Computed values

* triclinic PbCdMgSiPAs3 (P1): r²SCAN E_f -0.24 eV/atom
* monoclinic GeHfO3 (P21/m): LDA (remark: doubtful: it includes the strain energy of another functional's geometry) E_f -2.90 eV/atom
* orthorhombic Ag2GeSiS4 (Fmm2): r²SCAN E_f -0.40 eV/atom
* monoclinic SnHfS3Se (Cm): r2SCAN+D3(BJ) E_f -1.19 eV/atom
* Ni4MnCu3 (Fmm2): LDA (remark: doubtful: it includes the strain energy of another functional's geometry) E_f 0.08 eV/atom
* MgAgSb (P63mc): PET-OMAD-S (machine-learned potential) E_f -0.21 eV/atom
* tetragonal SnY4La2SiC2 (I4/mmm): HSE06 E_f -0.58 eV/atom
* TiTe (Pnma): BEEF-vdW E_f -0.61 eV/atom
* Cs3OI (Pm-3m): LDA E_f -1.67 eV/atom
* tetragonal SnSc2ZnN4 (I-4): AM05 (remark: doubtful: it includes the strain energy of another functional's geometry) E_f -0.78 eV/atom
* tetragonal Sn2V5Ti (P-4m2): MS-B86bl (remark: doubtful: it includes the strain energy of another functional's geometry) E_f -0.15 eV/atom
* monoclinic ZnCdSeTe (Cc): PET-OMAD-S (machine-learned potential) E_f -0.49 eV/atom